DFT results

Cu2Sb-type MnAlGe, (001) in-plane biaxial strain of -0.75%
functional: SevenNet-l3i5 (machine-learned potential)
strain-induced change in total energy: 1.139 meV/atom
average in-plane stress (σ$_{xx}$ + σ$_{yy}$)/2 (tensile > 0): -1.629 GPa

Ru2Ir9Co (P4/mmm), +2.4% biaxial strain in the (001) plane
functional: PET-OMat-S (machine-learned potential)
strain-induced change in total energy: 25.75 meV/atom
average in-plane stress (σ$_{xx}$ + σ$_{yy}$)/2 (tensile > 0): 11.72 GPa